First-principles data

orthorhombic CaNiPuS$_3$ [Cmcm] / r²SCAN / net moment 0.7 μB/atom
BaPd5P2 [Immm] / r²SCAN / resistivity times mean free path along worst axis 30.8 ×10⁻¹⁶ Ω m²
NaZn13-type LaCu$_{13}$ / r²SCAN / bulk modulus 131 GPa
orthorhombic Ti$_5$FeIr$_6$ [Immm] / r²SCAN / resistivity times mean free path along worst axis 43.8 ×10⁻¹⁶ Ω m² / spin polarisation of current 26 %
tetragonal Ca$_2$Zn$_4$GaAl$_3$ [P$\bar{4}$m2] / r²SCAN / unscreened plasma energy of free electrons 6.21 eV / least unscreened plasma energy over polarisations 5.92 eV / lowest plasmon 13.03 eV / sunlight absorbed by an opaque piece 37 % / daylight through a 10 nm film 21 % / width of hyperbolic range 0.00 eV
orthorhombic Cs$_4$Ru$_2$OCl$_{10}$ [Pbca] / r²SCAN+rVV10 / hole mass (along b) 12 m_e / hole mass (along a) 19 m_e / hole mass (along c) 28 m_e
Li3Mg2RhO6 [C2/m] / r²SCAN / nearest neighbours (Rh–O) 1.94 Å / nearest neighbours (Mg–O) 2.06 Å / nearest neighbours (Li–O) 2.09 Å
KCoOsP2 [I-4m2] / r²SCAN / unscreened plasma energy of free electrons 2.77 eV / least unscreened plasma energy over polarisations 1.17 eV / lowest plasmon 17.55 eV / sunlight absorbed by an opaque piece 60 % / daylight through a 10 nm film 27 % / width of hyperbolic range 0.00 eV